## TiN (space group Fm-3m), silicon diffusing by the vacancy mechanism, on the Ti sublattice, in a pair with one Ti vacancy
optB86b-vdW on r²SCAN geometries results
remark: the same calculation in r2SCAN missed its lab check
activation energy of diffusion at a fixed vacancy concentration: 3.38 eV

## beta-Ga2O3, carbon at an interstitial site, charge +4, Cs symmetry, local vibrational mode: the highest of 4 found about its light atoms, mainly a stretch of O-C
r²SCAN results
remark: further local modes may be missing
share of the mode's kinetic energy (on the defect's C): 0.74
share of the mode's kinetic energy (on an O 1.29 Å from the defect's C, the higher in share of 2 such): 0.18
share of the mode's kinetic energy (on an O 1.29 Å from the defect's C, the lower in share of 2 such): 0.05
share of the mode's kinetic energy (on an O 1.30 Å from the defect's C): 0.03

## In substituting for Sn in free-standing monolayer SnO
r²SCAN+rVV10 results
remark: the carrier is lower when delocalised; an unsure charge correction; such values missed their lab check
transition level above valence band (-1/-2): 4.13 eV
transition level below conduction band (-1/-2): -0.72 eV
transition level relative to the vacuum level (-1/-2): -1.72 eV

## beta-SiC, titanium at an interstitial site, Δμi = 0 for all elements, relative to the elemental phases
HSE06 results
remark: a lower state may be missing; a hybrid suits this metal reservoir poorly; not checked against measurements
formation energy with Fermi level in mid gap: 5.46 eV
most stable charge with Fermi level in mid gap: 3 e
formation energy with Fermi level at valence band top (charge +4): 1.31 eV
formation energy with Fermi level at valence band top (charge +3): 2.12 eV
formation energy with Fermi level at valence band top (charge +2): 3.32 eV
formation energy with Fermi level at valence band top (charge +1): 4.98 eV

## H-terminated Si(110) (one H per surface Si atom), etch step H2O2(g) → H2O (near the surface, with no covalent bond to it) + O (on the site's own Si and its neighbour Si), with the surface's Si-Si (the named bond) parted (the first reaction of H2O2 near the Si-Si chain bond of (*Si)(*SiH)SiF2; once the site has reacted with 1 HF), 1.25 nm² supercell
r²SCAN+rVV10 results
O-O distance at the transition state (a bond that the reaction breaks): 1.64 Å
lower bound on the transition state's imaginary frequency: 301 cm-1

## a-InGaZnO4, Ga atom (with a share of the trapped electrons; neighbours O at 1.84, 1.88 and 1.96 Å; nearest metal Zn at 2.66 Å; 1.52 Å from the defect) at an O vacancy (charge 0; the missing O was bonded to 1 In, 1 Ga and 2 Zn; nearest metals Ga at 1.5 Å, Zn at 1.7 Å, In at 2.3 Å, Zn at 2.6 Å and Zn at 3.3 Å)
LAK ΔSCF on r²SCAN geometries results
remark: not checked against measurements; a learned potential made the glass
core-level Ga 2p binding-energy shift (relative to its element's mean in the defect-free film): -0.71 eV

## Al3Ta (space group I4/mmm), (213) surface, outer planes as cut: Al/Ta/Al/Al at depths of 0.0/0.4/0.7/1.1 Å, axes: 3.8 × 3.8 × 8.6 Å
rev-vdW-DF2 results
remark: not checked against measurements
surface energy (at mid-range chemical potentials): 2.17 J/m2
surface energy (Al-poor limit): 2.14 J/m2
surface energy (Al-rich limit): 2.21 J/m2

## dissociation of aqueous [AlF(H2O)5]²⁺ into [AlF(OH)(H2O)4]⁺ and H⁺
ωB97M-V/C-PCM//B3LYP-D4 with no outer waters and a literature proton hydration energy results
remark: the same calculation in ωB97M-V/SMD missed its lab check
pKa at 25 °C: -6.3

## amorphous In-Ga oxide (In:Ga = 3:1), Ga atom (bonded to 4 O; 3.82 Å from the defect) at an O vacancy (charge 0; the missing O was bonded to 3 In and 1 Ga; nearest metals In at 1.9 Å, In at 2.2 Å, In at 2.5 Å, Ga at 3.1 Å and Ga at 3.5 Å)
HSE06 on r²SCAN geometries results
remark: such values missed their lab check; a learned potential made the glass; it may ionize in a larger cell; includes a lasting rearrangement of the glass
quadrupole coupling C_Q of ⁷¹Ga: -9.0 MHz

## amorphous In-Ga-Zn oxide (In:Ga:Zn = 5:1:6), O atom (bonded to 1 In and 3 Zn; 3.04 Å from the defect) at an O vacancy (charge 0; the missing O was bonded to 1 In and 3 Zn; nearest metals In at 1.5 Å, Zn at 1.8 Å, Zn at 1.9 Å, Zn at 2.6 Å and Zn at 3.0 Å)
r²SCAN results
remark: not checked against measurements; a learned potential made the glass; with the core hole its sign may differ
initial-state O 1s binding-energy shift (relative to its element's mean in the defect-free film): 0.55 eV
initial-state O 1s binding-energy shift (relative to the same atom without the defect): 0.12 eV

## gaseous LiCl, name: lithium chloride
r²SCAN-D4//ωB97X-D3(BJ) results
remark: not checked against measurements
vertical ionization energy: 9.97 eV
adiabatic ionization energy: 9.65 eV
vertical electron affinity: 0.57 eV
anion vertical detachment energy: 0.64 eV

## α-cristobalite SiO2(101) (4.9 single silanols nm⁻²) following replacement of 2.5 OH nm⁻² by Cl, reaction OH(surface) + 1/2 Cl2(g) → Cl(surface) + 1/2 O2(g) + 1/2 H2(g), surface unit cell of 1.63 nm²
HSE06//r²SCAN+rVV10 results
remark: not checked against measurements
mean reaction energy (from zero up to this coverage): 1.82 eV

## OH-terminated m-HfO2(-111) (terminal OH: 2.3 nm⁻², bridging OH: 2.3 nm⁻²), surface O atom (bonded to 2 Hf, and to C of the adsorbate; 0.7 Å below the adsorbate-free surface's top heavy atom) beside intact adsorbed Mo(CO)6, surface concentration Γ = 0.76 nm⁻²
r²SCAN+rVV10 results
remark: a bond of the surface opens
shortest bond length O-Hf: 2.11 Å
longest bond length O-Hf: 2.29 Å
bond length O-C (to the adsorbate): 1.32 Å

## subsurface interstitial C under the Al-terminated θ-CuAl2(001) surface, 1.4 C atoms/nm², most stable site up to 2.15 Å deep
rev-vdW-DF2 results
largest displacement of a host atom: 0.70 Å
strain energy of the host lattice: 0.63 eV

## amorphous In-Ga-Zn oxide (In:Ga:Zn = 3:1:2), Zn atom (bonded to 5 O; 2.65 Å from the defect) at an O vacancy holding two H (charge +2; as one H on metal and a hydroxyl; the missing O was bonded to 2 In and 1 Ga; nearest metals In at 2.1 Å, In at 2.4 Å, Ga at 2.4 Å, Ga at 3.2 Å and Zn at 3.5 Å)
HSE06 on r²SCAN geometries results
remark: such values missed their lab check; a learned potential made the glass
quadrupole coupling C_Q of ⁶⁷Zn: 25.6 MHz

## amorphous In-Zn oxide (In:Zn = 1:3), O atom (bonded to 1 In and 3 Zn; 3.61 Å from the defect) at interstitial H (charge -1; as a hydroxyl; nearest metals Zn at 2.6 Å, In at 2.7 Å, In at 2.8 Å, Zn at 2.9 Å and Zn at 2.9 Å)
LAK on r²SCAN geometries results
remark: such values missed their lab check; a learned potential made the glass; it may ionize in a larger cell; metals trap two of the electrons, and in HSE06 such forms are almost never as stable as charge +1
quadrupole coupling C_Q of ¹⁷O: -2.23 MHz

## MoSi2(001)/Pca2_1-Hf0.5Zr0.5O2(001)/MoSi2(001) junction in short circuit with Si termination of both electrodes, 8 cation planes thick, ordered alloy, tetragonal MoSi2 strained to fit the film, abrupt single-domain model, polarization counted from cubic fluorite, polarized from bottom to top, with one O moved from the film's outermost layer into the electrode at the top interface, one per 53 Å², neutral cell, planes counted from the interface that the polarization points away from
r²SCAN+rVV10 results
remark: not checked against measurements
density of states at the Fermi level in cation plane 1: 0.093 per eV per cation
density of states at the Fermi level in cation plane 2: 0.0038 per eV per cation
density of states at the Fermi level in cation plane 3: 0.00028 per eV per cation
density of states at the Fermi level in cation plane 4: 2.7e-05 per eV per cation
density of states at the Fermi level in cation plane 5: 1.9e-05 per eV per cation
density of states at the Fermi level in cation plane 6: 0.00023 per eV per cation

## W at the coincidence interface of Mo(110) with bcc Ta(110), one solute atom per 0.63 nm², matched at 9:8 surface cells, rotated by 19.5°, Ta strained by 1.1% and 1.1%
r²SCAN results
remark: not checked against measurements; an idealized interface, with no sites tried inside the Ta; an atom of the conductor has entered the other material
free-surface segregation energy from a substitutional site in bulk Mo (negative if bound) (solute on the Mo fracture surface): 0.00 eV

## missing N atom near the interface of a Si4O5N2 film on Si(001), site in the amorphous Si4O5N2 film, 3.7 Å off interface 2, CN = 3 (Si)
HSE06 results
remark: one site in one model; this method missed its lab check
isotropic Si-29 hyperfine coupling of the atom with the most spin (charge state 0): -763.7 MHz

## (Sc, Ta) co-doped rutile TiO2 with 1 Sc and 1 Ta on Ti sites in 8 formula units, lowest in energy of the arrangements tried, relaxed to σij = 0, P1 space group, indexed on the ideal rutile cell with a ≤ b
PBEsol results
remark: the same calculation in r2SCAN+rVV10 missed its lab check; functionals give different space groups; the cell is polar, so this may be a frozen ferroelectric's response; undoped rutile TiO2 comes out much too soft
soft-mode frequency along a: 47 cm-1
soft-mode frequency along b: 48 cm-1
soft-mode frequency along c: 85 cm-1
soft-mode share of the ionic permittivity along a: 0.44
soft-mode share of the ionic permittivity along b: 0.23
soft-mode share of the ionic permittivity along c: 0.26

## gas-phase dissociative ionization e⁻ + NbMe5 → NbMe4 + CH3⁺ + 2 e⁻
PBE0-D3(BJ)//ωB97X-D3(BJ) results
remark: not checked against measurements
thermochemical threshold energy at 0 K: 11.84 eV

## Mo(110) slab with a p(2×1) array of O adatoms in threefold-coordinated hollows (½ monolayer), N atom (in C6H18HfN3; bonded to 2 C and Hf, and to Mo of the surface) of reacted Hf(NMe2)4 (split into C6H18HfN3 (on Mo and O) and C2H6N (on Mo)), surface concentration Γ = 0.89 nm⁻²
r²SCAN ΔSCF on r²SCAN+rVV10 geometries results
remark: not checked against measurements; other products may be lower
core-level N 1s binding-energy shift (relative to N bonded to 2 C and Hf in gaseous Hf(NMe2)4, after adding the adsorbate-free surface's work function): 0.36 eV
initial-state part of the N 1s shift (relative to N bonded to 2 C and Hf in gaseous Hf(NMe2)4, after adding the adsorbate-free surface's work function): 2.54 eV
final-state (screening) part of the N 1s shift (relative to N bonded to 2 C and Hf in gaseous Hf(NMe2)4, after adding the adsorbate-free surface's work function): -2.18 eV

## Si2N2O (amorphous, surface groups per nm²: 1.7 NH2, 3.4 OH, 3.4 NH), etch step (*NH)2(*O)Si(OH) + HF(g) → (*NH)(*O)SiF(OH) + *NH2 (HF breaking the Si-N back bond, with a neighbouring group of the surface as the proton's relay), 1.18 nm² slab cell, reaction at the Si with starting bonds of 1.62 and 1.66 Å to O and 1.70 and 1.73 Å to N, of which the 1.70 Å one is cleaved
RPBE//r²SCAN+rVV10 results
remark: not checked against measurements; one patch of a glass that a learned potential made; one site of one small amorphous model; the surface is metastable, as it has a lower form
adsorption energy before reaction (negative if bound): -0.42 eV
reaction energy (from the separated reactants to the product, at the best site found): -0.60 eV

## Nb2SnC MAX phase (space group P63/mmc), r2SCAN-optimized geometry
LAK + Boltzmann transport with a constant relaxation time results
remark: the same calculation in r2SCAN missed its lab check on Hall coefficients for a constant mean free path; a component's sign depends on the scattering that is assumed
ordinary weak-field Hall coefficient at 295 K (negative if electron-like) (field along a): -3.46 ×10⁻¹⁰ m³/C
ordinary weak-field Hall coefficient at 295 K (negative if electron-like) (field along c): -0.141 ×10⁻¹⁰ m³/C
ordinary weak-field Hall coefficient at 295 K (negative if electron-like) (averaged over directions): -2.36 ×10⁻¹⁰ m³/C